Simulation summary

[HSE06 ΔSCF] orthorhombic Hf0.5Zr0.5O2(100) on amorphous SiO2, Hf atom (bonded to 6 O at 2.11 to 2.34 Å; 2.0 Å from the defect's centre; 4.0 Å into the orthorhombic Hf0.5Zr0.5O2 from the interface) at an O vacancy (charge 0; 3.0 Å into the orthorhombic Hf0.5Zr0.5O2 from the interface) in a stack (remark: atoms' shifts narrowly missed their lab check; one small model of the interface; the alloy is an ordered stand-in; the frozen core made Hf's shifts 21% too large in test molecules): core-level Hf 4f binding-energy shift (relative to the mean line inside the orthorhombic Hf0.5Zr0.5O2 without the defect) = -0.77 eV
[PBE0-D3(BJ)/SMD//B3LYP-D4] the aqueous cleavage of the Si-O bond of SiH-O at a corner of the cage Si4O6, whose other corners bear H (a cluster model of hydrogen silsesquioxane) by water, 3 further explicit waters, in pure water, associative path (remark: this method missed its lab check; the change with temperature is unreliable): log10 of the reaction rate per bond in 1/s from the Eyring equation for pure water at 80 °C = 4.6, log10 of the reaction rate per bond in 1/s from the Eyring equation for pure water at 160 °C = 4.6
[r2SCAN+rVV10] MeNH2 adsorbed on bare W(110), molecular adsorption, coverage 0.88 nm⁻²: shortest interfacial N-W bond, adsorbate N to substrate W = 2.27 Å, largest adsorption-induced change in C-N bond length = 0.017 Å, largest adsorption-induced change in N-H bond length = 0.006 Å, largest adsorption-induced change in C-H bond length = -0.005 Å
[transition-state theory on optB88-vdW//r2SCAN+rVV10] bare Cu(111) slab, reaction [C4H9O3P]H* + RuO4 → [C4H9O3P]RuO3(OH)* at a full inhibitor layer of butylphosphonic acid (bound by BuPO3H2 → PC4H10O3* + ½ H2; 5.4 per nm²), less one molecule per cell,, supercell area 1.48 nm², p_gas = 10 Pa (remark: not checked against measurements; from a constrained structure, not a true saddle; its electronic state is in doubt; the adsorbed precursor is ionized, so this holds only at about one per cell; the rate leaves out the wait in a deeper state, so may be far too fast; the reference layer relaxed to a lower form; the top may be a constrained point on the way into the layer; with estimated vibrations): Arrhenius activation energy for reaction from the adsorbed state (250 °C) = 0.80 eV, log10 of the rate constant from the adsorbed state in s⁻¹ at 250 °C = 4.3
[rev-vdW-DF2] Ru(CH3C(O)CC(CH3)O)/RuAl(100) (Al-terminated): nearest-neighbour Ru_ads–Al_surf distance = 2.36 Å, shortest adsorbate-surface Ru-Ru bond length = 2.99 Å, nearest-neighbour O_ads–Al_surf distance = 1.82 Å, nearest-neighbour C_ads–Al_surf distance = 2.28 Å, largest C-C bond length inside the adsorbate = 1.51 Å, r_max(C–O), adsorbate-internal bonds = 1.33 Å
[rev-vdW-DF2 on r2SCAN+rVV10 geometries] amorphous-phase Al2SiO5, one H2 molecule, bottleneck geometry for a single cell: centre to nearest atom of the empty glass 1.82 Å, ring composition 3 Al, 3 Si and 6 O, shortest guest–glass separation H···O 2.24 Å (remark: not checked against measurements; a learned potential made the glass; bonds of the glass change): bottleneck energy of the easiest permeation path through the glass, relative to the permeant in vacuum = 1.17 eV, Ea for diffusion (highest transition state on the easiest route through the glass vs. the most stable site) = 1.33 eV
[harmonic transition-state theory on r2SCAN+rVV10//rev-vdW-DF2] CH3C(CH3)OH(a) → CH3C(CH3)O(a) + H(a) on the Mo(110) facet (remark: the same calculation in rev-vdW-DF2 missed its lab check on barriers): log10(kf/s⁻¹) at 200 °C = 8.7, log10(kf/s⁻¹) at 300 °C = 9.4, log10(kf/s⁻¹) at 400 °C = 10.0, common logarithm of the rate constant of the back reaction in s⁻¹ per site, at 300 °C and unit coverages = -4.5
[HSE06 ΔSCF on r2SCAN geometries] amorphous oxide with a metal composition of In:Ga:Zn = 4:1:1, O atom (neighbours Ga at 1.86 Å (which has 4 O), Ga at 1.90 Å (4 O), In at 2.19 Å (5 O); 2.61 Å from the defect) at interstitial H (charge -1; as H on metal; nearest metals Zn at 1.7 Å, Ga at 1.7 Å, Zn at 2.3 Å, Zn at 2.7 Å and Ga at 3.1 Å) (remark: not checked against measurements; a learned potential made the glass; usually not the lowest form at this charge; without the cell's charged background, about 0.2 eV higher per unit of positive charge): O 1s binding energy relative to the average for oxygen in the defect-free film = 0.34 eV
[HSE06 (partly with r2SCAN force constants) + T-matrix and Boltzmann transport] MgO, boron dopant on a magnesium site (BMg), q = 0, 1 unpaired e⁻, off-site B, n_def = 1 × 10²⁰ cm⁻³ (remark: the same calculation in r2SCAN missed its lab check; leaves out scattering by the defect's spin or reorientation): mean phonon-defect scattering rate at 2 THz (force-constant perturbation only) = 0.65 ns⁻¹, mean phonon-defect scattering rate at 3 THz (force-constant perturbation only) = 3.5 ns⁻¹, mean phonon-defect scattering rate at 4 THz (force-constant perturbation only) = 14 ns⁻¹, mean phonon-defect scattering rate at 6 THz (force-constant perturbation only) = 180 ns⁻¹, mean phonon-defect scattering rate at 8 THz (force-constant perturbation only) = 150 ns⁻¹, mean phonon-defect scattering rate at 12 THz (force-constant perturbation only) = 190 ns⁻¹
[ωB97M-V//ωB97X-D3(BJ)] gas-phase dissociation AlMe2Cl⁻ → AlMe2⁻ + Cl (remark: not checked against measurements): D(0 K) = 4.65 eV
[HSE06 ΔSCF on r2SCAN geometries] ZnGaInO4 (P2/m, #10), tin–lithium complex (SnGa–LiZn), Ga and Zn ordered in rows, charge 0, atom: Sn with 5 O at 1.97 to 2.08 Å, part of the defect (remark: such values missed their lab check, which had only other elements): Sn 3d core-level binding energy shift relative to substitutional Sn on the Ga site in charge state +1 = -0.48 eV
[r2SCAN on r2SCAN+rVV10 geometries] bare NiAl(110), intact adsorbed Si2H6, coverage 1.08 per nm² (remark: partly dissociated, with a bond stretched by over 18%): Φ_(surface+adsorbate) = 4.61 eV
[HSE06] YAG (Al5Y3O12) (Ia-3d, #230), molybdenum dopant on an aluminum site (MoAl), 16a site, CN = 6 (O), d_avg = 1.92 Å (remark: less sure for a partly filled d or f shell; the host's gap may be too narrow): (3+/2+) defect level above the top of the valence band = 1.51 eV, (3+/2+) defect level below the bottom of the conduction band = 4.78 eV, (2+/1+) defect level above the top of the valence band = 2.47 eV, (2+/1+) defect level below the bottom of the conduction band = 3.83 eV, (1+/0) defect level above the top of the valence band = 3.51 eV, donor ionization energy (1+/0) = 2.78 eV
[ωB97M(2)//PBE0-D3(BJ)] the gas-phase reaction AlCl3(AsH3) → AlCl3 + AsH3 (remark: this method missed its lab check): bond dissociation enthalpy at 298 K = 61.0 kJ/mol
[PBEsol on r2SCAN geometries] Ru (P63/mmc), Ge on Ru's site at the top of the slip by 1/3[1-100] on (0001) (remark: not checked against measurements; the reference site may not be converged): E_seg at the site nearest the fault plane, negative for binding = -0.621 eV
[HSE06] cristobalite-like GeSe2 (I-42d, #122), interstitial magnesium (Mg_i) (remark: a further charge may be stable; a lower state may be missing; this method missed its lab check): most positive stable charge = 2 e, lowest stable charge state q = 0.00 e
[RPBE at r2SCAN's lattice] baddeleyite-type HfO2, hydrogen–tungsten complex (H_i–W_Hf), charge -1, C1 symmetry, local vibrational mode: the 2nd highest of 2, a bend or wag of H across its bond to W: harmonic vibrational frequency = 1203 cm-1
[DD-r2SCAN] Ge, substitutional tantalum (TaGe), most stable geometry for each charge state: relaxation volume in charge state 0 = 9.5 Å^3, (dE_f/dε_∥)_min over orientations, (001) biaxial strain, tension positive, q = 0 = -69 meV/%, largest (most positive or least negative) strain derivative of the formation energy among defect orientations, (001) biaxial tension, q = 0 = -32 meV/%, minimum ∂E_form/∂ε over orientations, uniaxial tension along [110] with lateral relaxation, charge state 0 = -34 meV/%, strain derivative of the defect formation energy for uniaxial stress along [110] (tensile strain positive), charge state 0, maximum over defect orientations = -16 meV/%
[r2SCAN on r2SCAN+rVV10 geometries] gaseous 2,4-dimethyl-1,3-pentadiene (Hdmpd), C atom (bonded to 3 C; the higher in binding energy of 2 such), isolated molecule: ground-state Bader charge of C = -0.13 e, Bader charge on core-ionised C, counting the hole's positive charge = -1.19 e
[rev-vdW-DF2] amorphous SiO2 with a surface OH density of 4.1 nm⁻², band of the O-H stretch of weakly hydrogen-bonded OH bonded to Si (one mode per cell) at the reacting site after the step O-H* + Si(nPr)Cl3 → O-Si(nPr)Cl2* + HCl, lateral cell size 1.5 nm² (remark: such values missed their lab check in r2SCAN+rVV10; one small patch, and a learned potential made the glass; the product may have lower forms): harmonic frequency = 3512 cm-1
[r2SCAN] amorphous In-Ga-Zn oxide (In:Ga:Zn = 2:1:2), In atom (bonded to 6 O; 2.70 Å from the defect) at an O vacancy (charge +2; the missing O was bonded to 3 In and 1 Zn; nearest metals In at 2.1 Å, Zn at 2.1 Å, In at 2.3 Å, In at 2.7 Å and In at 3.3 Å) (remark: such values missed their lab check, which had only other elements; a learned potential made the glass): ¹¹⁵In quadrupole coupling C_Q (eQV_zz/h) = -256 MHz, electric field gradient asymmetry parameter = 0.86
[r2SCAN] a-GaZnO (Ga:Zn = 5:1), O atom (bonded to 2 Ga and 1 Zn; to 3 Ga and 1 Zn without the defect; 2.33 Å from the defect) at an O vacancy holding one H (charge -1; as H on metal; the missing O was bonded to 2 Ga and 2 Zn; nearest metals Ga at 1.4 Å, Ga at 1.7 Å, Ga at 2.1 Å, Ga at 3.0 Å and Ga at 3.6 Å) (remark: not checked against measurements; a learned potential made the glass; metals trap two of the electrons, and in HSE06 such forms are almost never as stable as charge +1; without the cell's charged background, about 0.2 eV higher per unit of positive charge; with the core hole its sign may differ): O 1s binding energy shift without final-state effects, relative to the O average in the defect-free film = -0.38 eV, initial-state oxygen 1s core-electron binding energy minus that of the same atom without the defect = -0.47 eV
[LAK on r2SCAN geometries] amorphous oxide with a metal composition of In:Ga:Zn = 1:3:6, O atom (bonded to 1 In, 1 Ga and 2 Zn; 3.75 Å from the defect) at interstitial H (charge -1; as a hydroxyl; nearest metals Ga at 2.4 Å, Zn at 2.5 Å, Zn at 2.6 Å, Zn at 2.7 Å and Ga at 2.9 Å) (remark: such values missed their lab check; a learned potential made the glass; metals trap two of the electrons, and in HSE06 such forms are almost never as stable as charge +1; includes a lasting rearrangement of the glass): ¹⁷O quadrupolar coupling constant C_Q = 2.13 MHz
[HSE06] wurtzite GaN (P63mc), O on N's site next to a vacancy of Ga, charge 0, spin 1, about Cs symmetry, nucleus: Ga with 4 N at 1.87 to 1.99 Å, 3.3 Å from the atom with the most spin, mean of 2 alike (remark: the ground state is unsure): ⁶⁹Ga quadrupole coupling constant = -24.5 MHz, asymmetry parameter η = 0.12, Voronoi spin population of the atom = -0.002 electrons, PAW-sphere s spin population of the atom = -0.001 electrons, p-projected spin magnetization within the atom's PAW sphere = -0.001 electrons, atomic d spin population ρd (PAW sphere) = 0.001 electrons
[ωB97M-V/C-PCM//B3LYP-D4] breaking of the Ta-O bond in a cluster model of Ta2O5, TaO(OH)2-OTaO(OH)2, on reaction with H2SO4 in the aqueous phase, 3 extra explicit H2O, [preassociated etchant] = 1 M, via initial coordination of the entering group to the metal (remark: this method missed its lab check; the change with temperature is unreliable; the metal has fewer neighbors than in many solids, so may react far more easily than its film; the metal may hold too few waters; ωB97M-V's barriers on metals are below measured ones; forms with a further bridge, which can be much lower, were left out): base-10 logarithm of the per-bond Eyring rate in s⁻¹ at 80 °C and a pre-associated etchant concentration of 1 mol L⁻¹ = 1.2, base-10 logarithm of the per-bond Eyring rate in s⁻¹ at 160 °C and a pre-associated etchant concentration of 1 mol L⁻¹ = 3.3
[r2SCAN] Os (P63/mmc), free-standing 0.63 nm diameter [2-1-10] nanowire, 6 atoms per repeat: average change in bond distances from the unrelaxed bulk cut to the optimized geometry = -3.7 %, maximum transverse internuclear separation d_max in the wire = 4.6 Å
[r2SCAN] V_O with added H near the a-Al2O3/a-In3GaZn2O8 interface, z = 0.6 Å into amorphous In3GaZn2O8, with z = 0 at interface 2 (remark: one site in one model; shallow levels aren't counted; the passivant doesn't stay bonded at the defect): q(EF = E_VBM), a-In3GaZn2O8 = 3 e, q at EF = E_CBM of amorphous In3GaZn2O8 = 1 e
[harmonic transition-state theory on r2SCAN+rVV10//rev-vdW-DF2] surface reaction CH3CH2CHC_ads → CH3CHCHC_ads + H_ads on Al3Sc(111), Al/Sc termination (remark: the same calculation in rev-vdW-DF2 missed its lab check on barriers): log10(kf/s⁻¹) at 200 °C = 6.7, log10(kf/s⁻¹) at 300 °C = 7.7, log10(kf/s⁻¹) at 400 °C = 8.4, common logarithm of the rate constant of the back reaction in s⁻¹ per site, at 300 °C and unit coverages = 8.9
[optB88-vdW//rev-vdW-DF2] the reaction Rh(EtCp)(chd)* + O* → Rh(EtCp)* + cyclo[CH(O)CH2CH2CHCHCH]* on Rh(111), chd: 1,3-cyclohexadiene (remark: the same calculation in rev-vdW-DF2 missed its lab check; the path may rise further; only an estimate, as no saddle converged): activation barrier with respect to the separately adsorbed reactants = 0.84 eV
[scalar-relativistic MP2] Ne–Re pair (neutral atoms, isolated), most stable electronic state found within the spin-unrestricted approach (remark: unlike r2SCAN's): number of unpaired electrons (nα − nβ) at r = 1.2 Å = 1, number of unpaired electrons (nα − nβ) at r = 1.6 Å = 5
[binary-encounter-Bethe (BEB) theory on Hartree-Fock orbitals with an ωB97M-V threshold] gaseous WF2Cl4, name: tetrachlorodifluorotungsten (remark: not checked against measurements; Hartree-Fock's electronic state may differ from DFT's): Maxwellian electron-impact ionization rate coefficient at Te = 2 eV = 1.4e-16 m³/s, Maxwellian electron-impact ionization rate coefficient at Te = 3 eV = 1.7e-15 m³/s, Maxwellian electron-impact ionization rate coefficient at Te = 5 eV = 1.5e-14 m³/s, Maxwellian electron-impact ionization rate coefficient at Te = 10 eV = 9.4e-14 m³/s
[PBE0-D3(BJ)/SMD//B3LYP-D4 with 12 explicit outer waters] formation of [Pb(C3H4N2)(H2O)3]²⁺ from [Pb(H2O)6]²⁺ and C3H4N2 with release of 3 H2O in aqueous solution, ligand, in any protonation state: imidazole (remark: the same calculation in ωB97M-V/SMD missed its lab check; the method's mean absolute error on like measurements is 2.2 log units): log10 of the association constant at 25 °C = 3.0